compound & space group & case & functional & remark & result \\
\hline
cubic W & #229 & [010]-oriented step edge on the (100) face, unreconstructed, one layer high, from the vicinal (501) surface with terraces 7.9 Å wide & r²SCAN+rVV10 on rescaled PBEsol geometries & this method missed its lab check; the unreconstructed terrace may be unstable against steps & E_step per period along the step -125 meV; step energy per unit length -39.4 meV/Å \\
cubic Co & #225 & [011]-oriented step edge on the (100) face, unreconstructed, one layer high, from the vicinal (11 -1 1) surface with terraces 13.5 Å wide & RPBE on rescaled PBEsol geometries & the same calculation in r2SCAN+rVV10 missed its lab check & E_step per period along the step 188 meV; step energy per unit length 74.7 meV/Å \\
TiN & Fm-3m & open step along [11-2] on the Ti-ended (111) surface, unreconstructed, one layer high, from the vicinal (375) surface with terraces 7.4 Å wide, lowest-energy edge termination in PBEsol at midway chemical potentials, whose least coordinated atom is Ti with 3 neighbours, with 1 more N atom per period than the crystal and its terraces would have & PBEsol & the same calculation in r2SCAN+rVV10 missed its lab check; the unreconstructed terrace may be unstable against steps & ledge energy per edge period with μ at the mean of its pure-element bounds -917 meV; step energy per unit length at chemical potentials midway between the pure-element limits -177.9 meV/Å; step energy per repeat unit under Ti-rich conditions (Δμ_Ti = 0 relative to elemental Ti) 1026 meV; step energy per repeat unit under N-rich conditions (Δμ_N = 0 relative to elemental N) -2861 meV \\
tungsten silicide WSi2 & - & [1-11]-oriented step edge on the (110) face, C11b structure, unreconstructed, one layer high, from the vicinal (4 3 -1) surface with terraces 13.7 Å wide, lowest-energy edge termination in PBEsol at midway chemical potentials, whose least coordinated atom is Si with 5 neighbours, stoichiometric & PBEsol & the same calculation in r2SCAN+rVV10 missed its lab check & E_step per period along the step 454 meV; step energy per unit length 100.5 meV/Å \\